Computed values

Formula, Space group, System, Method, Remark, Result
C6NH6Br3, "P21/m, no. 11", (001) plane strained biaxially by -2%, r2SCAN+D3(BJ), doubtful, harmonic average of the effective mass of holes over crystal directions 2.361 m0
C13H10N4O5, "C2, no. 5", -, rVV10, doubtful, harmonic average of the effective mass of holes over crystal directions 3.400 m0
Mg2PtO4, "Cmmm, no. 65", -, DFT-r2SCAN, -, harmonic average of the effective mass of holes over crystal directions 1.630 m0
Zn2HgS2Te, "Cm, no. 8", -, WC, -, harmonic average of the effective mass of holes over crystal directions 0.179 m0
Mg3Cd3Se4Te2, "P3m1, no. 156", -, DFT (LDA), -, harmonic average of the effective mass of holes over crystal directions 0.277 m0
C24H22N2O4, "P-1, no. 2", -, DFT (LDA), doubtful, harmonic average of the effective mass of holes over crystal directions 3.123 m0
SbInO3, "Cm, no. 8", -, LDA (VWN), -, harmonic average of the effective mass of holes over crystal directions 1.923 m0
AgC2N3, Pnma, -2.4% biaxial strain in the (100) plane, DFT-r2SCAN, -, "harmonic average of the effective mass of holes over crystal directions 1.217 m0; energy relative to the unstrained structure 1.829 meV atom⁻¹; average in-plane normal stress (+ tensile, − compressive) -0.587 GPa"